## 3C-SiC [F-43m], Gd on C's site, charge +3, Gd relaxed off the site, no free-carrier scattering, 1e20 defects/cm³
r2SCAN + T-matrix and Boltzmann transport results
remark: this method missed its lab check on dopants that give free carriers
average phonon-defect relaxation rate 1/τ at 2 THz, mass mismatch only: 2.6 ns⁻¹
average phonon-defect relaxation rate 1/τ at 3 THz, mass mismatch only: 27 ns⁻¹
average phonon-defect relaxation rate 1/τ at 4 THz, mass mismatch only: 350 ns⁻¹
average phonon-defect relaxation rate 1/τ at 6 THz, mass mismatch only: 180 ns⁻¹
average phonon-defect relaxation rate 1/τ at 8 THz, mass mismatch only: 71 ns⁻¹
average phonon-defect relaxation rate 1/τ at 12 THz, mass mismatch only: 77 ns⁻¹